DFT results

trigonal CrMgRbBr6 (P312, #149), (11-20) surface plane, 13.3 Å film by HSE06 => ionization energy 7.50 eV
monoclinic barium pyroselenite (C2/c, #15), 2D slab, 1 layer by rVV10 => ionization energy 6.45 eV